DFT results

Nb2V2C3(001) slab (C2/m), thickness t = 10.0 Å / DFT-HSE06 (remark: doubtful: it includes the strain energy of another functional's geometry) / surface energy 2.40 J/m²
Co3Pd2Ni5 (Cm), Vac_{Pd}^0 (next to 2 Co, 6 Ni and 5 Pd), 30-atom supercell, referenced to the pure elements / MACE-MPA-0 (machine-learned potential) / formation energy 1.49 eV
V6Cr7 (R-3m), Mo_{V} (15-fold site), 1 out of 24 / HISS / density of states within about 0.4 eV of the Fermi level 0.526 states/eV per atom
FePd5(010) slab (Cmmm), thickness t = 5.7 Å / DFT-HSE06 / computed band gap 0.00 eV
SrCuMnSe3 (P21/m), Mn_{Cu}^0, 24-atom supercell, referenced to the pure elements / r²SCAN+rVV10 (remark: doubtful: it includes the strain energy of another functional's geometry) / formation energy -1.17 eV
Pb2Ca2SbBiS (I4mm) / rSCAN / hole mass (harmonic mean over directions) 0.385 m_e
AuAlS2(110) slab (P2/c), thickness t = 9.4 Å / DFT (LDA) / ionization energy 5.85 eV
ordered Cd0.75Zn0.25S (R3m), Vac_{Cd}^0 (site 1 of 3), 32-atom supercell, referenced to the pure elements / DFT-HSE06 (remark: doubtful: it includes the strain energy of another functional's geometry) / formation energy 4.83 eV
SnPb2P2Se6 (P3) / DFT-PBEsol / volume 27.5 Å³ per atom
LuY2Fe3Co6 (R-3m) / N12 / magnetic moment 1.07 μB per atom
Ba3LaRu2O9 (P63/mmc), Ag_{i}^0, 30-atom supercell, referenced to the pure elements / PET-OMat-S (machine-learned potential) / formation energy 2.84 eV
Nb8Ir(100) slab (I4/mmm), thickness t = 14.5 Å / DFT-HSE06 (remark: doubtful: it includes the strain energy of another functional's geometry) / surface energy 2.97 J/m²